Simulation summary

We ran GGA-PBEsol on Sn replacing In (Sn_In) in GaInO₃ in R32, No. 155 (1 of 8 replaced) and found that its calculated widest gap near the Fermi level is 1.379 eV and its calculated gap between filled and empty levels is 0.000 eV. In experiments on undoped GaInO3 (β-Ga2O3 type, C2/m), the band gap is 3.3 eV (approximate).
When ordered In₀.₂Ga₀.₆Al₀.₂As in Imm2, No. 44 is calculated with GGA-PBE, the calculated widest gap near the Fermi level is 0.200 eV and the calculated gap between filled and empty levels is 0.200 eV.